transition-state theory on r2SCAN+rVV10 predicts that the reaction [C6H6N]* + Hf(NO3)4 → NO3* + [C6H6N]Hf(NO3)3 at a full inhibitor layer of aniline (bound by aniline + OH* → C6H6N* + H2O; 4.2 per nm²), less one molecule per cell, on amorphous HfO2 with 6.7 OH per nm² (1.19 nm² cell, gas at 10 Pa) (remark: not checked against measurements; from a constrained structure, not a true saddle; in the adsorbed product the ligand only bridges to the surface; one patch of a glass that a learned potential made; with estimated vibrations) has a log10 of the net rate per site in s⁻¹ at 150 °C, ignoring competing reactions of -5.4, a log10 of the net rate per site in s⁻¹ at 250 °C, ignoring competing reactions of -5.1 and a log10 of the net rate per site in s⁻¹ at 350 °C, ignoring competing reactions of -4.9.